Computed values

HSE06 gives Ge<sub>3</sub>P<sub>4</sub> [P-43m, cubic] (temperature: 800, grain: 20) a BTE-predicted c-direction phonon thermal conductivity κ<sub>ph</sub> at 800 K in HSE06 of 8.58 W/mK.